Simulation summary

- bare W(110) surface, surface W atom (bonded to 10 W, and to 2 C of the adsorbate; 0.1 Å above the adsorbate-free surface's top heavy atom) beside intact adsorbed Mo(C6H6)2, adsorbed at an areal density of 0.88/nm²: r²SCAN ΔSCF on r²SCAN+rVV10 geometries (remark: its lab check passed, but had no case like this; partly dissociated, with a bond stretched by over 18%) W 4f7/2 core-level binding energy (CLBE, Fermi-level reference, aligned to one measured peak) 31.11 eV, W 4f7/2 CLS relative to the substrate component -0.28 eV, W 4f7/2 core-level shift excluding final-state screening, relative to the same line of the substrate -0.20 eV, screening component of the substrate-referenced tungsten 4f7/2 binding-energy shift -0.08 eV
- AlN(10-10) with coadsorbed NH2 and H, one on each first-layer Al and N atom, respectively, W atom (bonded to 6 F, and to N of the surface) of intact adsorbed WF6, adsorbed at an areal density of 1.08/nm²: HSE06 ΔSCF on r²SCAN+rVV10 geometries (remark: its lab check passed, but had no case like this; its calibration, in a metal, may not carry over; at best metastable, as a reacted form is lower; a bond of the surface opens; less sure, as electrons probably drifted into a level that the hole pulls down; less sure for a transition metal in a compound) BE(W 4f7/2) relative to E_vac of the surface prior to adsorption (single-line experimental calibration) 40.94 eV
- bare Al(111) surface, W atom (bonded to 6 F, and to Al of the surface) of intact adsorbed WF6, adsorbed at an areal density of 0.91/nm²: r²SCAN ΔSCF on r²SCAN+rVV10 geometries (remark: its lab check passed, but had no case like this; partly dissociated, with a bond stretched by over 18%; its calibration, in a metal, may not carry over; at best metastable, as a reacted form is lower; about the mean of a spin-split line; less sure for a transition metal in a compound) W 4f7/2 core-level binding energy (CLBE, Fermi-level reference, aligned to one measured peak) 33.11 eV
- bare TiSi2 (001) substrate (C54 phase), W atom (in Cl4W; bonded to 4 Cl, and to 2 Si and 2 Ti of the surface) of reacted WCl5 (split into Cl4W (on Si and Ti) and Cl (on Ti)), adsorbed at an areal density of 0.64/nm²: PBEsol ΔSCF on r²SCAN+rVV10 geometries (remark: its lab check passed, but had no case like this; the thin slab distorts; the surface is metastable, as it has a lower form; its calibration, in a metal, may not carry over; other products may be lower; about the mean of a spin-split line; less sure for a transition metal in a compound) W 4f7/2 core-level binding energy (CLBE, Fermi-level reference, aligned to one measured peak) 31.62 eV